Within scalar-relativistic ωB97M-V, an isolated neutral Fe–Mo atom pair (lowest electronic state found, unrestricted calculation) (remark: unlike r2SCAN's) is found to have a net unpaired electron count at an internuclear distance of 1.1 Å of 2.
an isolated pair of neutral O atoms (lowest electronic state found, spin-unrestricted) was studied in scalar-relativistic CCSD(T) (remark: less sure, as one determinant describes the pair poorly; unlike r2SCAN's), where its net unpaired electron count at an internuclear distance of 0.3 Å equals 0.00, its net unpaired electron count at an internuclear distance of 0.35 Å equals 0.00, its net unpaired electron count at an internuclear distance of 0.4 Å equals 0.00, its net unpaired electron count at an internuclear distance of 0.45 Å equals 0.00 and its net unpaired electron count at an internuclear distance of 0.5 Å equals 0.00.
an isolated pair of neutral Na and Pt atoms (lowest electronic state found, spin-unrestricted) was studied in scalar-relativistic r2SCAN (remark: spin-contaminated, so the true ground state's may differ), where its net unpaired electron count at an internuclear distance of 0.8 Å equals 1.
Within scalar-relativistic LDA, an isolated neutral F–La atom pair (lowest electronic state found, unrestricted calculation) (remark: unlike r2SCAN's) is found to have a net unpaired electron count at an internuclear distance of 0.45 Å of 2, a net unpaired electron count at an internuclear distance of 1 Å of 0.00 and a net unpaired electron count at an internuclear distance of 1.1 Å of 0.00.
an isolated neutral H–Ga atom pair (lowest electronic state found, unrestricted calculation) was studied in scalar-relativistic r2SCAN, where its net unpaired electron count at an internuclear distance of 1.2 Å equals 0.00 and its net unpaired electron count at an internuclear distance of 1.3 Å equals 0.00.
an isolated neutral Ni–Cu atom pair (lowest electronic state found, unrestricted calculation) was studied in scalar-relativistic r2SCAN, where its net unpaired electron count at an internuclear distance of 0.25 Å equals 3, its net unpaired electron count at an internuclear distance of 0.3 Å equals 1, its net unpaired electron count at an internuclear distance of 0.35 Å equals 1, its net unpaired electron count at an internuclear distance of 0.4 Å equals 1, its net unpaired electron count at an internuclear distance of 0.45 Å equals 1 and its net unpaired electron count at an internuclear distance of 0.5 Å equals 1.
Within scalar-relativistic MP2, an isolated neutral Li–Cs atom pair (lowest electronic state found, unrestricted calculation) (remark: unlike r2SCAN's) is found to have a net unpaired electron count at an internuclear distance of 1.6 Å of 0.00 and a net unpaired electron count at an internuclear distance of 1.8 Å of 0.00.
an isolated pair of neutral Ar and Te atoms (lowest electronic state found, spin-unrestricted) was studied in scalar-relativistic ωB97M-V (remark: unlike r2SCAN's), where its net unpaired electron count at an internuclear distance of 0.3 Å equals 0.00 and its net unpaired electron count at an internuclear distance of 0.9 Å equals 0.00.
Within scalar-relativistic ωB97M-V, an isolated neutral Co–Cs atom pair (lowest electronic state found, unrestricted calculation) (remark: unlike r2SCAN's) is found to have a net unpaired electron count at an internuclear distance of 0.4 Å of 2, a net unpaired electron count at an internuclear distance of 0.5 Å of 2 and a net unpaired electron count at an internuclear distance of 0.6 Å of 0.00.
an isolated neutral N–P atom pair (lowest electronic state found, unrestricted calculation) was studied in scalar-relativistic r2SCAN, where its net unpaired electron count at an internuclear distance of 0.35 Å equals 2, its net unpaired electron count at an internuclear distance of 0.4 Å equals 2, its net unpaired electron count at an internuclear distance of 0.45 Å equals 2, its net unpaired electron count at an internuclear distance of 0.5 Å equals 2, its net unpaired electron count at an internuclear distance of 0.6 Å equals 2 and its net unpaired electron count at an internuclear distance of 0.7 Å equals 2.
Within scalar-relativistic r2SCAN, an isolated neutral Ni–In atom pair (lowest electronic state found, unrestricted calculation) is found to have a net unpaired electron count at an internuclear distance of 2.2 Å of 1.
an isolated neutral Nb–Rh atom pair (lowest electronic state found, unrestricted calculation) was studied in scalar-relativistic r2SCAN, where its net unpaired electron count at an internuclear distance of 0.9 Å equals 2, its net unpaired electron count at an internuclear distance of 1 Å equals 2, its net unpaired electron count at an internuclear distance of 1.1 Å equals 2, its net unpaired electron count at an internuclear distance of 1.2 Å equals 2, its net unpaired electron count at an internuclear distance of 1.3 Å equals 2 and its net unpaired electron count at an internuclear distance of 1.4 Å equals 2.
Within scalar-relativistic r2SCAN, an isolated neutral Ar–Cu atom pair (lowest electronic state found, unrestricted calculation) is found to have a net unpaired electron count at an internuclear distance of 1.8 Å of 1, a net unpaired electron count at an internuclear distance of 2 Å of 1, a net unpaired electron count at an internuclear distance of 2.2 Å of 1, a net unpaired electron count at an internuclear distance of 2.4 Å of 1, a net unpaired electron count at an internuclear distance of 2.6 Å of 1 and a net unpaired electron count at an internuclear distance of 2.8 Å of 1.
Within scalar-relativistic r2SCAN, an isolated pair of neutral Nb and Lu atoms (lowest electronic state found, spin-unrestricted) (remark: spin-contaminated, so the true ground state's may differ) is found to have a net unpaired electron count at an internuclear distance of 1.4 Å of 0.00, a net unpaired electron count at an internuclear distance of 1.5 Å of 0.00, a net unpaired electron count at an internuclear distance of 1.6 Å of 0.00 and a net unpaired electron count at an internuclear distance of 1.8 Å of 0.00.
an isolated neutral Li–Sr atom pair (lowest electronic state found, unrestricted calculation) was studied in scalar-relativistic r2SCAN, where its net unpaired electron count at an internuclear distance of 0.8 Å equals 3, its net unpaired electron count at an internuclear distance of 0.9 Å equals 3, its net unpaired electron count at an internuclear distance of 1 Å equals 3, its net unpaired electron count at an internuclear distance of 1.1 Å equals 3, its net unpaired electron count at an internuclear distance of 1.2 Å equals 3 and its net unpaired electron count at an internuclear distance of 1.3 Å equals 3.
an isolated neutral Ar–As atom pair (lowest electronic state found, unrestricted calculation) was studied in scalar-relativistic MP2 (remark: unlike r2SCAN's), where its net unpaired electron count at an internuclear distance of 0.8 Å equals 1.
an isolated neutral As–Re atom pair (lowest electronic state found, unrestricted calculation) was studied in scalar-relativistic r2SCAN, where its net unpaired electron count at an internuclear distance of 2 Å equals 2.
Within scalar-relativistic r2SCAN, an isolated neutral Sn–Re atom pair (lowest electronic state found, unrestricted calculation) is found to have a net unpaired electron count at an internuclear distance of 1 Å of 1, a net unpaired electron count at an internuclear distance of 1.1 Å of 1, a net unpaired electron count at an internuclear distance of 1.2 Å of 1, a net unpaired electron count at an internuclear distance of 1.3 Å of 1, a net unpaired electron count at an internuclear distance of 1.4 Å of 1 and a net unpaired electron count at an internuclear distance of 1.6 Å of 3.
Within scalar-relativistic r2SCAN, an isolated neutral Co–Pt atom pair (lowest electronic state found, unrestricted calculation) (remark: spin-contaminated, so the true ground state's may differ) is found to have a net unpaired electron count at an internuclear distance of 0.6 Å of 1.
an isolated neutral Ca–Zr atom pair (lowest electronic state found, unrestricted calculation) was studied in scalar-relativistic r2SCAN, where its net unpaired electron count at an internuclear distance of 1.2 Å equals 4, its net unpaired electron count at an internuclear distance of 1.3 Å equals 4, its net unpaired electron count at an internuclear distance of 1.4 Å equals 4, its net unpaired electron count at an internuclear distance of 1.5 Å equals 4, its net unpaired electron count at an internuclear distance of 1.6 Å equals 4 and its net unpaired electron count at an internuclear distance of 1.8 Å equals 4.
Within scalar-relativistic PBE0, an isolated pair of neutral Se and Sb atoms (lowest electronic state found, spin-unrestricted) (remark: unlike r2SCAN's) is found to have a net unpaired electron count at an internuclear distance of 0.45 Å of 3, a net unpaired electron count at an internuclear distance of 0.6 Å of 1 and a net unpaired electron count at an internuclear distance of 0.7 Å of 1.
Within scalar-relativistic r2SCAN, an isolated pair of neutral In and Ba atoms (lowest electronic state found, spin-unrestricted) is found to have a net unpaired electron count at an internuclear distance of 1.6 Å of 1, a net unpaired electron count at an internuclear distance of 1.8 Å of 1, a net unpaired electron count at an internuclear distance of 2 Å of 1, a net unpaired electron count at an internuclear distance of 2.2 Å of 1, a net unpaired electron count at an internuclear distance of 2.4 Å of 3 and a net unpaired electron count at an internuclear distance of 2.6 Å of 3.
Within scalar-relativistic Hartree-Fock, an isolated neutral Ti–Sb atom pair (lowest electronic state found, unrestricted calculation) (remark: unlike r2SCAN's) is found to have a net unpaired electron count at an internuclear distance of 0.5 Å of 3, a net unpaired electron count at an internuclear distance of 1.1 Å of 3 and a net unpaired electron count at an internuclear distance of 2 Å of 3.
Within scalar-relativistic r2SCAN, an isolated neutral F–Al atom pair (lowest electronic state found, unrestricted calculation) is found to have a net unpaired electron count at an internuclear distance of 0.125 Å of 2, a net unpaired electron count at an internuclear distance of 0.15 Å of 2, a net unpaired electron count at an internuclear distance of 0.2 Å of 2, a net unpaired electron count at an internuclear distance of 0.25 Å of 2, a net unpaired electron count at an internuclear distance of 0.3 Å of 2 and a net unpaired electron count at an internuclear distance of 0.35 Å of 2.
an isolated neutral V–Te atom pair (lowest electronic state found, unrestricted calculation) was studied in scalar-relativistic MP2 (remark: unlike r2SCAN's), where its net unpaired electron count at an internuclear distance of 1.1 Å equals 1 and its net unpaired electron count at an internuclear distance of 1.4 Å equals 3.
Within scalar-relativistic r2SCAN, an isolated neutral Sr–Bi atom pair (lowest electronic state found, unrestricted calculation) (remark: spin-contaminated, so the true ground state's may differ) is found to have a net unpaired electron count at an internuclear distance of 0.5 Å of 5.
Within scalar-relativistic r2SCAN, an isolated neutral P–Sn atom pair (lowest electronic state found, unrestricted calculation) is found to have a net unpaired electron count at an internuclear distance of 0.25 Å of 1, a net unpaired electron count at an internuclear distance of 0.3 Å of 1, a net unpaired electron count at an internuclear distance of 0.35 Å of 1, a net unpaired electron count at an internuclear distance of 0.4 Å of 3, a net unpaired electron count at an internuclear distance of 0.45 Å of 1 and a net unpaired electron count at an internuclear distance of 0.5 Å of 1.
an isolated neutral Mo–Ta atom pair (lowest electronic state found, unrestricted calculation) was studied in scalar-relativistic r2SCAN (remark: spin-contaminated, so the true ground state's may differ), where its net unpaired electron count at an internuclear distance of 2 Å equals 1.
Within scalar-relativistic r2SCAN, an isolated neutral Cu–Bi atom pair (lowest electronic state found, unrestricted calculation) (remark: spin-contaminated, so the true ground state's may differ) is found to have a net unpaired electron count at an internuclear distance of 0.35 Å of 2 and a net unpaired electron count at an internuclear distance of 0.4 Å of 2.
an isolated neutral B–Xe atom pair (lowest electronic state found, unrestricted calculation) was studied in scalar-relativistic r2SCAN, where its net unpaired electron count at an internuclear distance of 1.6 Å equals 3, its net unpaired electron count at an internuclear distance of 1.8 Å equals 1, its net unpaired electron count at an internuclear distance of 2 Å equals 1, its net unpaired electron count at an internuclear distance of 2.2 Å equals 1, its net unpaired electron count at an internuclear distance of 2.4 Å equals 1 and its net unpaired electron count at an internuclear distance of 2.6 Å equals 1.
Within scalar-relativistic r2SCAN, an isolated system of two neutral silicon atoms (lowest electronic state found, unrestricted calculation) is found to have a net unpaired electron count at an internuclear distance of 0.15 Å of 2, a net unpaired electron count at an internuclear distance of 0.2 Å of 2, a net unpaired electron count at an internuclear distance of 0.25 Å of 2, a net unpaired electron count at an internuclear distance of 0.4 Å of 2, a net unpaired electron count at an internuclear distance of 0.45 Å of 2 and a net unpaired electron count at an internuclear distance of 0.6 Å of 0.00.
an isolated neutral Y–Tc atom pair (lowest electronic state found, unrestricted calculation) was studied in scalar-relativistic r2SCAN, where its net unpaired electron count at an internuclear distance of 0.3 Å equals 0.00, its net unpaired electron count at an internuclear distance of 0.35 Å equals 2, its net unpaired electron count at an internuclear distance of 0.6 Å equals 0.00, its net unpaired electron count at an internuclear distance of 0.7 Å equals 0.00, its net unpaired electron count at an internuclear distance of 0.8 Å equals 0.00 and its net unpaired electron count at an internuclear distance of 0.9 Å equals 0.00.